Simulation summary

aluminum nitride (AlN), Co on the Al site, charge +1, spin 5/2, about C3v symmetry, nucleus: N with 4 Al at 1.89 Å, 4.74 Å from the atom with the most spin, mean of 9 alike; DFT-HSE06; net p spin on the atom (in its PAW sphere): 0.010 electrons
gallium(III) nitride (GaN), Cd on the Ga site neighboring Zn on the Ga site, charge 0, spin 1, about C1 symmetry, nucleus: N with 2 Ga at 1.91 to 1.93 Å, 1 Zn at 2.02 Å and 1 Cd at 2.17 Å, with the most spin; DFT-HSE06; net p spin on the atom (in its PAW sphere): 0.393 electrons